N interstitial defect near the interface between SiO2 and the underlying Si3N4, 3.1 Å into the amorphous Si3N4 from interface 1, bonded to 1 N + 2 Si at charge +1, bonded to 3 Si at charge -3 by TASK (remark: one site in one model; shallow levels aren't counted) → stable charge with the Fermi level at the VBM of amorphous Si3N4 1 e, stable charge with the Fermi level at the CBM of amorphous Si3N4 -3 e